DFT results

crystal	space group	theory	remark	formation energy from the elements [eV atom⁻¹]
trigonal CdBe₄S₅	P3m1	HSE	-	-1.0
tetragonal ZrTaHf	I4mm	vdW-DF3-opt2	doubtful: it includes the strain energy of another functional's geometry	0.1
monoclinic Ga₄Cu₂La₃	C2/m	PET-MAD-S 1.6 (machine-learned potential)	-	-0.6
PdAgSb4	P4/mmm	SevenNet-l3i5 (machine-learned potential)	-	-0.1
orthorhombic InAg₂Cl₅	Cmcm	r²SCAN	doubtful: it includes the strain energy of another functional's geometry	-0.9
tetragonal CuAg₂NTe₄	I4̄	r²SCAN	-	0.3
InGa3NAs3	P3m1	GGA-PBEsol	-	0.0
Ga5InP4Sb2	Pmm2	r²SCAN	-	-0.4